| crystal | case | theory | remark | surface-normal component of the infrared intensity per cell [km/mol] |
|---|---|---|---|---|
| (101)-oriented alpha-cristobalite SiO2 with 4.9 Q3 Si-OH surface sites per nm² | band of the umbrella of CH3 bonded to Hf (one mode per cell) at the reacting site after the step O-H* + Hf(MeCp)2Me(OMe) → O-Hf(MeCp)Me(OMe)* + MeCpH, supercell cross-section 1.6 nm² | DFT-PBEsol | not checked against measurements; the product may have lower forms | 0.0 |